First-principles data

1. the transition state of the gas-phase reaction Ru(C2H5)Cp(CO)2 + Si(CH3)(OSiH3)3 → Ru(CH3)Cp(CO)2 + Si(OSiH3)3(CH2CH3), singlet path; second reactant: a molecular model of a methyl; surface modeled: a low-k organosilicate: ωB97X-D3(BJ) Ru-C distance (breaking bond) 2.12 Å, Ru-C Mayer bond order (breaking bond) 0.78, Si-C distance (breaking bond) 1.98 Å, Si-C Mayer bond order (breaking bond) 0.88, Ru-C distance (forming bond) 2.33 Å, Ru-C Mayer bond order (forming bond) 0.36